Computed values

FeSc2PuO8 (Cmmm) by r2SCAN+U → hole mass (along c) 2.0 m_e, hole mass (along a) 3.6 m_e, hole mass (along b) 11 m_e
hexagonal aluminum monotelluride (#187) by r2SCAN+rVV10 → hole mass (in the ab plane) 1.4 m_e, hole mass (along c) 0.17 m_e
Sr3Fe2(SeO3)6 (R-3c) by r2SCAN+U → hole mass (in the ab plane) 19 m_e, hole mass (along c) 18 m_e
monoclinic CdSn$_2$O$_2$BrCl (#8) by r2SCAN+rVV10 → hole mass (normal to the bc plane) 0.74 m_e, hole mass (along c) 2.1 m_e, hole mass (along b) 2.6 m_e
triclinic TlFeTiS$_3$ (#2) by DFT-r2SCAN → hole mass (at 9° from the normal to the ab plane) 3.2 m_e, hole mass (at 13° from [1−10]) 7.0 m_e, hole mass (along [110]) 46 m_e
rhombohedral CoTiF$_6$ (#148) by r2SCAN+U → hole mass (in the ab plane) 46 m_e, hole mass (along c) 27 m_e
Sr4GeSe5 (I4) by r2SCAN+rVV10 → hole mass (in the ab plane) 2.2 m_e, hole mass (along c) 1.3 m_e
tetragonal AgPbOBr (#129) by r2SCAN+rVV10 → hole mass (in the ab plane) 6.2 m_e, hole mass (along c) 0.65 m_e